Calculated properties

r2SCAN on r2SCAN+rVV10 geometries gives an F atom (bonded to H; accepting an H bond from O) of intact adsorbed HF on a-HfO2 with OH coverage of 6.7 nm⁻² (coverage 0.84 per nm²) (remark: one small patch, and a learned potential made the glass; partly dissociated, with a bond stretched by over 18%; at best metastable, as a reacted form is lower) a net Bader charge of the fluorine atom in the ground state of -0.80 e, a Bader charge on core-ionised F, counting the hole's positive charge of 0.01 e and a gain in QTAIM electron population of the adsorbate due to the core hole (exaggerates the charge transfer) of 0.19.
r2SCAN on r2SCAN+rVV10 geometries gives an F atom (bonded to Si of the surface; one of 3 alike) of reacted ClF3 (split into Cl (on Si) and 3 × F (on Si)) on clean NiSi(010) (Pnma setting, b the shortest axis) (coverage 0.89 per nm²) (remark: the thin slab distorts; the surface is metastable, as it has a lower form; other products may be lower) a net Bader charge of the fluorine atom in the ground state of -0.85 e, a Bader charge on core-ionised F, counting the hole's positive charge of -0.07 e and a gain in QTAIM electron population of the adsorbate due to the core hole (exaggerates the charge transfer) of 0.29.
r2SCAN on r2SCAN+rVV10 geometries gives a surface F atom (bonded to Si; level with the surface's top heavy atom; one of 4 alike) of α-cristobalite SiO2(101) at a surface fluorine coverage of 4.9 nm⁻² a net Bader charge of the fluorine atom in the ground state of -0.83 e and a Bader charge on core-ionised F, counting the hole's positive charge of 0.01 e.
r2SCAN on r2SCAN+rVV10 geometries predicts that an F atom (bonded to W, and to Al of the surface; one of 3 alike) of intact adsorbed WF6 on clean AlN(10-10) (coverage 1.08 per nm²) (remark: partly dissociated, with a bond stretched by over 18%; at best metastable, as a reacted form is lower) has a net Bader charge of the fluorine atom in the ground state of -0.81 e and a full span of initial-state F 1s XPS shifts within the set of like atoms (highest − lowest) of 0.19 eV.